Calculated properties

Bi2Sn2Se5 [Cm] by PBE => ΔE_f -0.37 eV atom⁻¹